Crystal & Space group & Case & Method & Remark & Result \\
\hline
amorphous phase of In-Ga-Zn-O with 1:1:2 cation stoichiometry & - & O atom (of a hydroxyl; neighbours Zn at 2.09 Å (which has 4 O), In at 2.32 Å (5 O); H at 0.975 Å; 0.98 Å from the defect) at an O vacancy holding two H (charge +2; as one H on metal and a hydroxyl; the missing O was bonded to 3 In and 1 Zn; nearest metals Zn at 1.9 Å, In at 2.0 Å, In at 2.3 Å, In at 2.9 Å and Zn at 3.7 Å) & r²SCAN ΔSCF & a learned potential made the glass; without the cell's charged background, about 0.2 eV higher per unit of positive charge & ΔBE(O 1s) relative to the O mean in the defect-free film 1.29 eV \\
amorphous InGaZnO4 of low density (4.75 g/cm³) & - & O atom (bonded to 1 In and 2 Ga; 3.53 Å from the defect) at an O vacancy holding one H (charge +1; as H on metal; the missing O was bonded to 1 In, 1 Ga and 1 Zn; nearest metals In at 2.0 Å, Zn at 2.0 Å, Ga at 3.4 Å, In at 3.6 Å and Zn at 4.1 Å) & r²SCAN & such values missed their lab check; a learned potential made the glass & ¹⁷O QCC (C_Q) 4.36 MHz; electric field gradient asymmetry parameter 0.17 \\
ruthenium aluminide & Pm-3m, cubic & fluorine diffusing interstitially & RPBE + harmonic transition-state theory on rescaled r²SCAN geometries and vibrations & not checked against measurements; rough, as the barrier is comparable to kT; most of the impurity would be trapped at vacancies, so a measured diffusivity would be lower & log₁₀ D (D in m²/s) at 100 °C -8.8; log₁₀ D (D in m²/s) at 400 °C -8.2; log₁₀ D (D in m²/s) at 800 °C -7.9; activation energy for diffusion from the Arrhenius slope at 400 °C 0.11 eV; common logarithm of the diffusion frequency factor D₀ in m²/s at 400 °C -7.4 \\
amorphous MoO$_3$ slab with a surface OH density of 4.1 per nm², modeling the native oxide on molybdenum & - & reaction O-H* + HfCl4 → O-HfCl3* + HCl at a full inhibitor layer of butanethiol (bound by BuSH + OH* → C4H9S* + H2O; 4.1 per nm²), less one molecule per cell,, supercell area 1.46 nm², p$_{gas}$ = 10 Pa & transition-state theory on r²SCAN+rVV10 & not checked against measurements; from a constrained structure, not a true saddle; one patch of a glass that a learned potential made; the products lie above the transition state; the separated products may be too high; with estimated vibrations & log10(r$_{net}$ / s⁻¹) per site at 150 °C, competing reactions neglected 2.8; log10(r$_{net}$ / s⁻¹) per site at 250 °C, competing reactions neglected 4.0; log10(r$_{net}$ / s⁻¹) per site at 350 °C, competing reactions neglected 3.9 \\
the product complex of the gas-phase ligand exchange VOCl3 + Zn(C2H5)2 → VO(C2H5)Cl2 + Zn(C2H5)Cl & - & singlet & ωB97X-D3(BJ) & - & V-Cl internuclear distance for the bond broken in going from reactants to products 3.84 angstrom; bond order (Mayer) of the V–Cl bond broken on going from reactants to products 0.03; Zn-C internuclear distance for the bond broken in going from reactants to products 4.26 angstrom; bond order (Mayer) of the Zn–C bond broken on going from reactants to products 0.00; distance between the V and C atoms that become bonded in the reaction 1.97 angstrom; Mayer bond order for the vanadium–carbon bond established in the course of the reaction 1.14 \\
SiH$_2$OC(CH$_3$)(CHC(CH$_3$)(O)) surface species on Si-terminated NiSi$_2$(111) & - & - & rev-vdW-DF2 & this method missed its lab check & E$_f$ (vs. CH$_4$(g), H$_2$O(g), SiH$_4$(g), H$_2$(g)) 3.08 eV \\
gaseous Ti(OMe)2 & - & name: dimethoxotitanium & ωB97X-D3(BJ) & - & energy of zero-point vibrations 2.263 eV \\
gadolinium-doped wurtzite Al$_{0.75}$Sc$_{0.25}$N (16.7% of cation sites) & - & relaxed lattice parameters and positions (zero stress), one Al$_{28}$Sc$_{12}$Gd$_8$N$_{48}$ SQS, no configurational averaging & HSE06 & the same calculation in r2SCAN+rVV10 missed its lab check & high-frequency dielectric constant perpendicular to the c axis 5.06; ε$_∞$,∥ 5.23 \\
the gas-phase ligand exchange Al(CH3CH(CH3)O)(CH3)2 + BH3 → AlH(CH3CH(CH3)O)(CH3) + BH2CH3 & - & - & ωB97M-V//ωB97X-D3(BJ) & not checked against measurements & ΔH$_{rxn}$ at 298 K -11.4 kJ/mol; ΔG$_r$ at 1 bar and 100 °C -14.0 kJ/mol; ΔG$_r$ at 1 bar and 200 °C -15.0 kJ/mol; ΔG$_r$ at 1 bar and 300 °C -16.0 kJ/mol; ΔG$_r$ at 1 bar and 400 °C -17.0 kJ/mol \\
interstitial H in amorphous In-Zn oxide (In:Zn = 1:1) & - & 162-atom sample no. 4, Fermi level at the conduction band minimum, against ½H2 & r²SCAN & a learned potential made the glass; not checked against measurements; includes a lasting rearrangement of the glass & formation energy E$_f$ at the most favorable site for OH with two neighboring trapped electrons at charge -1 0.11 eV \\
aqueous-phase [Sc(HO$_2$)(OH)(H$_2$O)$_4$]+ & - & distorted pentagonal bipyramidal, singlet, ligand bound by 1 O and 1 OH, protonated at coordinated O; ligand, in any protonation state: peroxide & B3LYP-D4/C-PCM with no outer waters & - & max. harmonic vib. freq. 3836 1/cm \\
a regular Al-O bond near the interface of amorphous Al2O3 on amorphous In3GaZn2O8 & - & 2.8 Å into the amorphous Al2O3 from interface 2, total charge 0, reaction: among the atoms of Al-O + HF, a step that breaks O-Al, Al-O, Al-O and O-H and forms Al-O, Al-O and O-H & RPBE + transition-state theory with a kT/h prefactor & one path at one site in one model; a more direct path may be much lower; an end point may not be fully relaxed; more than one step, with one saddle converged; not checked against measurements & log10 of the forward rate constant (s⁻¹) from the ZPE-corrected barrier at 125 °C 5.8; log10 of the forward rate constant (s⁻¹) from the ZPE-corrected barrier at 400 °C 8.9; log10 k$_r$ (s⁻¹, ZPE-corrected, T = 125 °C) 4.5; log10 k$_r$ (s⁻¹, ZPE-corrected, T = 400 °C) 8.2 \\
a single Cu adatom at a close-packed step of Ir(100) & - & - & RPBE & the same calculation in r2SCAN+rVV10 missed its lab check on barriers & terrace hopping barrier, upper terrace 0.589 eV; energy barrier for hops parallel to the step, at its lower edge 0.504 eV; energy barrier for an adatom at the upper step edge to hop down to the lower terrace 0.748 eV; saddle-point energy for hopping down the step relative to the terrace-diffusion saddle point 0.147 eV \\
regular network Al-O bond near the interface of a-Al$_2$O$_3$ with an a-HfO$_2$ overlayer & - & 0.3 Å into the amorphous Al2O3 from interface 2, total charge 0, reaction: among the atoms of Al-O + H2, a step that breaks H-H and forms Hf-H, Hf-H and O-H & r²SCAN + transition-state theory with a kT/h prefactor & one path at one site in one model; a more direct path may be much lower; not checked against measurements & log10 of the forward rate constant (s⁻¹) from the ZPE-corrected barrier at 125 °C -4.8; log10 of the forward rate constant (s⁻¹) from the ZPE-corrected barrier at 400 °C 2.7; log10 k$_r$ (s⁻¹, ZPE-corrected, T = 125 °C) 8.5; log10 k$_r$ (s⁻¹, ZPE-corrected, T = 400 °C) 10.5 \\
BuSH adsorbed on α-cristobalite SiO2(101) with 4.9 single silanols per nm² & - & coverage 0.61 per nm², intact & r²SCAN+rVV10 & this method missed its lab check & adsorption energy, defined as E(adsorbate/surface) − E(surface) − E(free adsorbate) -0.72 eV \\
gas-phase dissociative electron attachment e⁻ + C3F8 → i-C3F7⁻ + F & - & parent molecule: octafluoropropane & r²SCAN-D4//ωB97X-D3(BJ) & not checked against measurements & thermodynamic threshold (T = 0 K) 2.48 eV \\
gas-phase dissociative electron attachment e⁻ + Ta(NtBu)(NEt2)2 → Ta(NEt2)2⁻ + NtBu & - & - & PBE0-D3(BJ)//ωB97X-D3(BJ) & not checked against measurements; a ground state's spin is unsure & thermodynamic threshold (T = 0 K) 5.76 eV \\
(2×1) phase of H on Si(100) with all dimers doubly occupied (one H per dimer atom) & - & ordered monolayer of the alkene C12H7F17 (Si-H* + R-CH=CH2 → Si-CH2CH2R*, R = 1H,1H,2H,2H-perfluorodecyl), surface density 3.38 molecules per nm², 2 in each cell & rev-vdW-DF2 & this kind of calculation missed its lab check; such changes were mostly too negative & ΔWF upon coating (vacuum-level offset, band bending not included) 0.66 eV \\
Ruddlesden–Popper (RP) compound Sr$_3$Zr$_2$O$_7$ & - & cell and ions fully relaxed at 0 GPa, Cmc2₁, Ruddlesden-Popper prototype axes ordered a ≤ b & r²SCAN+rVV10 & this method missed its lab check & soft TO mode frequency for E ∥ a 133 1/cm; soft-mode frequency along the b axis 133 1/cm; soft TO mode frequency for E ∥ c 158 1/cm; Δε$_{soft}$/ε$_{ion}$ along a 0.21; fraction of the b-axis ionic permittivity due to the soft mode 0.21; soft-mode dielectric strength normalised to the sum over all polar phonons (E ∥ c) 0.14 \\
cluster of 5 Ni atoms on a MoSe$_2$ monolayer & - & most stable horizontal arrangement & r²SCAN+rVV10 & - & shortest Ni-Ni distance in the cluster 3.21 angstrom; distance to the nearest surface Se atom 2.18 angstrom; Bader charge transfer from the cluster to the support (positive when the cluster loses electrons) 1.07 e; net Hirshfeld spin moment of the cluster 0.0 μB; energy to detach the cluster from the support with its shape held frozen (positive if bound) 10.25 eV \\
gas-phase dissociative ionization e⁻ + TiF4(NHMe2) → TiF4 + HNMe2⁺ + 2 e⁻ & - & - & r²SCAN-D4//ωB97X-D3(BJ) & not checked against measurements & thermodynamic threshold (T = 0 K) 8.91 eV \\
the aqueous half-reaction [SnCl3(H2O)3]⁺ + 2 e⁻ ⇌ [SnCl3]⁻ + 3 H2O & - & - & ωB97M-V/SMD//B3LYP-D4 with no outer waters and a literature proton hydration energy & this method missed its lab check; the method's mean absolute error on like measurements is 0.49 V & standard electrode potential relative to the standard hydrogen electrode (SHE) 0.72 V \\
reaction Mo(CH2CHCH2)Cp(CO)2* → Mo(CH2CHCH2)(CO)2* + (Cp)* on Mo(110) precovered with 4.6 H per nm² & - & periodic surface cell of 1.75 square nanometres & rev-vdW-DF2 & this method missed its lab check on clean surfaces' barriers; DFT didn't follow the whole path; the clean surface's value is doubtful & TS energy shift, covered minus clean surface, gas-referenced 0.54 eV \\
CCCO* → C2* + CO* on Ru(10-15) & - & - & optB88-vdW//rev-vdW-DF2 & not checked against measurements & reaction energy E$_{rxn}$, non-interacting separate adsorbates -0.93 eV \\
bilayer of MoSSe (S-Mo-Se from the bottom) on MoSe2 midway between AbA BcB and AbA CaC stacking & - & stacking sequence read from the bottom up, capital letters denote anions, lattice-matched by strain & r²SCAN+rVV10 & not checked against measurements & energy difference ΔE with respect to the AbA BcB stacking order 18.36 meV per unit cell; perpendicular distance between facing atomic planes of neighbouring layers 3.263 angstrom; dipole potential step (upper vacuum relative to lower vacuum) 645.4 mV \\
VN & P-6m2 & interstitial H, most stable site, H next to 3 V and 6 N, H taken from H2 gas & r²SCAN+rVV10 on rescaled r²SCAN geometries & not checked against measurements & solution energy E$_{sol}$ excluding zero-point energy 0.88 eV; E$_{sol}$ incl. r2SCAN ZPE 1.04 eV \\
Tc–Tl pair (neutral atoms, isolated) & - & lowest-lying state found, measured from the free-atom dissociation limit & scalar-relativistic r²SCAN & not checked against measurements; r2SCAN's free Tc atom has a configuration that isn't the lowest in CCSD(T); lacks spin-orbit coupling, which matters here & interatomic potential energy U(r) at r = 1.8 Å 9.404 eV; interatomic potential energy U(r) at r = 2 Å 2.627 eV; interatomic potential energy U(r) at r = 2.2 Å -0.210 eV; interatomic potential energy U(r) at r = 2.4 Å -1.217 eV \\
gas-phase ion-pair formation e⁻ + ZrCl2(OtBu) → ZrCl(OtBu)⁺ + Cl⁻ + e⁻ & - & - & r²SCAN-D4//ωB97X-D3(BJ) & not checked against measurements & thermodynamic threshold (T = 0 K) 8.03 eV \\
breaking of the silicon-silicon bond in Si(OH)F$_2$-SiH$_3$ (a molecular model of silicon) by HF under aqueous conditions & - & microsolvated by 3 extra waters, 1 mol/L etchant, associative route, not the most favorable path found & ωB97M-V/C-PCM//B3LYP-D4 & this method missed its lab check & maximum Gibbs energy rise from the reactants or any minimum to a later transition state at 25 °C 109.5 kJ/mol \\
the aqueous cleavage of the Si-Si bond of SiHF2-SiH3 (a cluster model of silicon) by OH⁻ & - & 3 further explicit waters, etchant at 1 mol/L, associative path & LC-ωPBE-D3(BJ)/SMD//B3LYP-D4 & this method missed its lab check; no saddle was found, so a constrained structure stands in for it & ΔG$_{TS1}$ referenced to the separate reactants (Si–O bond making and H transfer, T = 25 °C) 37.0 kJ/mol \\
Al/Sc-terminated Al$_3$Sc(111) with one outermost Al atom replaced by O & - & oxygen relaxes away from the ideal site & r²SCAN+rVV10 on rescaled rev-vdW-DF2 geometries & the same calculation in rev-vdW-DF2 missed its lab check on pure metals; metastable, as a structure with a displaced host atom lies lower & substitution energy of O for Al (O referenced to gas-phase H$_2$O minus H$_2$, Al to solid Al) -0.46 eV; impurity segregation energy, E(this site) − E(same site type 4.9 Å deep) -0.88 eV \\
gas-phase reaction Ru(dmbd)(CO)2 + Si(NH2)(OSiH3)3 → RuH(NHSi(OSiH3)3)(dmbd)(CO)2 & - & second reactant: a molecular model of an amino group on oxide; surface modeled: silicon oxynitride; dmbd: 2,3-dimethylbutadiene & PW6B95-D3(BJ)//ωB97X-D3(BJ) & not checked against measurements & activation enthalpy ΔH‡ at 298 K for the singlet pathway from isolated reactants 59.9 kJ/mol \\